First-principles data

RhZr2As (#38); r2SCAN; DOS(EF): 0.77 per eV per atom
ZnAu2Zr (#225); r2SCAN; imaginary part of the interband dielectric function at 0.5 eV: 25; imaginary part of the interband dielectric function at 0.75 eV: 29; imaginary part of the interband dielectric function at 1 eV: 27; imaginary part of the interband dielectric function at 1.25 eV: 23; imaginary part of the interband dielectric function at 1.5 eV: 20; imaginary part of the interband dielectric function at 2 eV: 13
C2H9NO6P2 (#2); HSE06; calculated band-gap energy: 7.53 eV
YCe2Tl3S6 (#12); r²SCAN+rVV10; principal EFG component Vzz at the Y site: 1.63 ×10²¹ V/m²; (Vxx − Vyy)/Vzz at the Y site: 0.35
Sr2EuReO6 (C2/m); r2SCAN; Fermi-level DOS including spin-orbit effects: 0.45 per eV per atom
Sc2RaSi3O10 (#11); r2SCAN; average Bader volume of Ra: 27.0 Å^3; average Bader volume of Sc: 8.8 Å^3; average Bader volume of Si: 2.7 Å^3; average Bader volume of O: 14.9 Å^3
LaIr2In5 (Immm); r2SCAN; Fermi-level DOS including spin-orbit effects: 0.44 per eV per atom
C10H15NO (P21); r²SCAN+rVV10 shifted to the HSE06 gap; n(0): 1.64; high-frequency dielectric constant ε∞: 2.70; optical constant n at 589 nm: 1.66; birefringence Δn at long wavelengths: 0.119; optical anisotropy Δn (589 nm): 0.129; Abbe number: 54
AlAgPtPd (#99); r2SCAN; imaginary part of the interband dielectric function at 0.5 eV: 23; imaginary part of the interband dielectric function at 0.75 eV: 27; imaginary part of the interband dielectric function at 1 eV: 21; imaginary part of the interband dielectric function at 1.25 eV: 20; imaginary part of the interband dielectric function at 1.5 eV: 17; imaginary part of the interband dielectric function at 2 eV: 12
PdLaGe (#187); r2SCAN; closest Pd–Ge contact distance: 2.58 Å; closest La–Ge contact distance: 3.14 Å; closest La–Pd contact distance: 3.17 Å
double perovskite CrSr2SbO6 (#87); r²SCAN+U; Néel transition temperature: 18 K; molecular-field ordering temperature: 24 K; Curie–Weiss temperature: 0.65 K; bandwidth of the spin-wave dispersion: 6.2 meV; largest spin-wave velocity: 1.5 km/s; slowest magnon speed: 1.1 km/s; vs measured: CrSr2SbO6 (phase not stated): Néel temperature = 9 K
CdLaCsO3 (#11); HSE06; calculated smallest direct gap: 3.62 eV; bandgap calculated with spin–orbit coupling (SOC): 3.55 eV
CaNiGe3 (I4mm); r2SCAN; volume per atom: 18.1 Å³/atom
Mo3HfCs2O12 (#15); r²SCAN shifted to the HSE06 gap; optical absorption edge at 1 μm⁻¹ (direct transitions only): 5.37 eV; calculated absorption onset energy minus bandgap: 0.09 eV; optical absorption edge at 10 μm⁻¹ (direct transitions only): 5.49 eV; linear absorption coefficient (direct transitions, 589 nm): 0.00 per μm; maximum theoretical PV efficiency for a 0.5-micrometer-thick absorber (direct absorption only): 0.0 %
Au4Ag2Mg2Ba3 (#164); r2SCAN; heat of formation: -0.56 eV atom⁻¹
C6H2CdN2O4 (#14); r²SCAN+rVV10; valence band DOS mass: 14 m₀; effective valence band density of states (300 K): 1.3e+21 per cm³; energy spacing of the two uppermost valence bands: 0.00 eV
ScY5Se6 (#12); r2SCAN; N_4d(EF) of Y in states/(eV·Y atom): 0.80; N_3d(EF) of Sc in states/(eV·Sc atom): 1.28; N_4p(EF) of Se in states/(eV·Se atom): 0.077
AlZnTlF6 (#74); r2SCAN; closest Al–F contact distance: 1.79 Å; closest Zn–F contact distance: 1.99 Å; closest Tl–F contact distance: 2.74 Å
SiC (#156); GW (G0W0@r²SCAN); calculated smallest direct gap: 4.22 eV; quasiparticle renormalization factor Z at the VBM: 0.80; quasiparticle weight at the conduction band minimum: 0.83; vs measured: SiC (cubic, F-43m): smallest direct gap = 6.0 eV (300 K)
PtLa2BaO5 (#127); r2SCAN; rate of change of the band gap with pressure: 10.0 meV/GPa; calculated band gap volume deformation potential: -1.25 eV; calculated volume deformation potential of the minimum direct band gap: -1.91 eV; B: 125 GPa
SnHfAg2 (#123); r2SCAN; real part of the relative permittivity at 633 nm: 7.3; imaginary relative permittivity (2nk) at 633 nm: 16
Ni3CoNb2 (#194); r2SCAN; shortest Ni–Ni distance: 2.36 Å; closest Co–Ni contact distance: 2.40 Å; closest Nb–Co contact distance: 2.79 Å
Ag2Sr3As4 (#12); r²SCAN+rVV10 (remark: metallic, and in good metals electrons carry most of the heat); Pugh's ratio B/G: 2.14; longitudinal wave velocity: 3.85 km/s; transverse acoustic velocity: 2.07 km/s; Debye-averaged speed of sound: 2.31 km/s; Debye temperature θD: 235 K; minimum lattice contribution to the thermal conductivity: 0.52 W/(m K)
Mg2YLa9 (#123); r2SCAN; heat of formation: -0.01 eV atom⁻¹
Pt2SrSb2 (#129); r2SCAN; Fermi-level DOS including spin-orbit effects: 0.50 per eV per atom
Cs2S2O3·H2O (#12); r²SCAN shifted to the HSE06 gap; optical absorption edge at 1 μm⁻¹ (direct transitions only): 5.60 eV; calculated absorption onset energy minus bandgap: 0.08 eV; optical absorption edge at 10 μm⁻¹ (direct transitions only): 5.67 eV; linear absorption coefficient (direct transitions, 589 nm): 0.00 per μm; maximum theoretical PV efficiency for a 0.5-micrometer-thick absorber (direct absorption only): 0.0 %
C18H13N3 (#2); r²SCAN+rVV10 shifted to the HSE06 gap; n (λ = 589 nm, E at 21° to a): 1.65; refractive index n for 589 nm light polarised nearly perpendicular to (010): 2.05; principal refractive index at 589 nm (axis inclined 21° to c): 2.37
Sc5CoPt2In2 (P4/mbm); r2SCAN; In quadrupolar coupling constant CQ (absolute value): 86.1 MHz; highest ν_NQR(In): 14.1 MHz
AuTl2F8 (#12); r²SCAN shifted to the HSE06 gap; index of refraction at 589 nm for light polarized perpendicular to the ab-plane: 1.78; refractive index na at 589 nm: 1.91; index of refraction along b at a wavelength of 589 nm: 2.02
Mg4La3Ge4 (#71); r2SCAN; number of electrons in occupied 5d states per La atom: 2.4; DOS-weighted average of E − EF over occupied La 5d states: -1.78 eV; number of electrons in occupied 4f states per La atom: 0.1; DOS-weighted average of E − EF over occupied La 4f states: -1.53 eV; number of electrons in occupied 4s states per Ge atom: 1.5; DOS-weighted average of E − EF over occupied Ge 4s states: -8.72 eV
C2H2AgN7O4 (#19); r²SCAN+rVV10; principal EFG component Vzz at the Ag site: -10.9 ×10²¹ V/m²; (Vxx − Vyy)/Vzz at the Ag site: 0.70
PuTlLi2O6 (#146); r2SCAN; hull distance: 65 meV per atom; atomization energy per atom: 4.47 eV atom⁻¹; density ρ: 7.74 g/cm³; ΔEf with SOC: -1.972 eV atom⁻¹